Simulation summary

With optB88-vdW, we obtain for ordered Sn0.2Si0.8C [Cm, No. 8] (ε = +1% along [010], all other strain components zero) a calculated minimum direct energy gap of 1.550 eV. With GW (G0W0 from PBE), we obtain for wurtzite GaAs [P63mc] (+2% biaxial strain in the (10-10) plane, other dimensions held) a calculated minimum direct energy gap of 0.858 eV. When unstrained GaAs (zincblende, F-43m) is measured, the band gap is 1.43 eV. With GW (G0W0 from LDA), we obtain for cubic perovskite barium titanate (uniaxial strain ε = +1% along [110]) a calculated minimum direct energy gap of 3.218 eV. Measurements on unstrained BaTiO3 (Pm-3m) find a band gap of 3.41 eV (thermal gap from high-temperature equilibrium conductivity (above 600 C), conductivity minimum vs PO2). Calculations on ordered Si0.5Ge0.5 [R3m, No. 160] ((0001) plane strained biaxially by -0.5%) with PBE0 yield a calculated minimum direct energy gap of 1.645 eV.